Formula & Symmetry & Theory & Result \\
\hline
orthorhombic BiIn₅La₆ & Immm & r2SCAN & La 5d projected DOS at the Fermi level (states/eV per La atom) 0.81; La 4f projected DOS at the Fermi level (states/eV per La atom) 0.12; In 5s projected DOS at the Fermi level (states/eV per In atom) 0.047; In 5p projected DOS at the Fermi level (states/eV per In atom) 0.41; Bi 6s projected DOS at the Fermi level (states/eV per Bi atom) 0.052; Bi 6p projected DOS at the Fermi level (states/eV per Bi atom) 0.26 \\
monoclinic Al₃GaW₃Ge₂ & C2 & r2SCAN & W 5d projected DOS at the Fermi level (states/eV per W atom) 0.62; Ga 4s projected DOS at the Fermi level (states/eV per Ga atom) 0.011; Ga 4p projected DOS at the Fermi level (states/eV per Ga atom) 0.041; Al 3p projected DOS at the Fermi level (states/eV per Al atom) 0.076; Ge 4s projected DOS at the Fermi level (states/eV per Ge atom) 0.014; Ge 4p projected DOS at the Fermi level (states/eV per Ge atom) 0.041 \\
ErOsB2 & Pnma & r2SCAN & Er 5d projected DOS at the Fermi level (states/eV per Er atom) 0.22; Os 5d projected DOS at the Fermi level (states/eV per Os atom) 0.74; B 2p projected DOS at the Fermi level (states/eV per B atom) 0.18 \\
monoclinic Pd₈MnGe₂ & Cm & r2SCAN & Mn 3d projected DOS at the Fermi level (states/eV per Mn atom) 0.19; Pd 4d projected DOS at the Fermi level (states/eV per Pd atom) 0.29; Ge 4s projected DOS at the Fermi level (states/eV per Ge atom) 0.080; Ge 4p projected DOS at the Fermi level (states/eV per Ge atom) 0.46 \\